Cs2 O9 Os2 (space group P1), no spin by r2SCAN → volume 19.5 Å³/atom
La(NH2)Te (space group Pnma) by r2SCAN+rVV10 → computed least direct gap 2.02 eV
RbPS3 (space group P212121) by HSEsol → computed band gap 4.08 eV
Ag1 F4 (space group I4₁md) by PBE → net magnetic moment 0.00 μB/atom